Computed values

crystal  space group  system  functional  Ti magnetic moment [μB]
cobalt (Co)  Fm-3m, no. 225  Ti-Ti pair (Ti on Co's site), 108-site supercell, 4.29 Å apart on lattice sites 4.30 Å apart, 2 shared host neighbours, parallel moments  DFT (r2SCAN)  0.72